DFT results

r²SCAN+rVV10 run on Ta3N5 in non-crystalline form, reaction Ta-N + CH3OH → Ta-OCH3 + H-N of one molecule with one Ta-N bond, at one 2.11 Å bond picked for a low transition state, with the attacked Ta bonded to 6 N, and the leaving N to 4 Ta at angles of 95°, 119° and 148° to the bond, before the molecule comes (remark: a learned potential made the glass) finished: net atomic charge on the attacked Ta (Bader) = 2.60 e, leaving N Bader charge = -1.47 e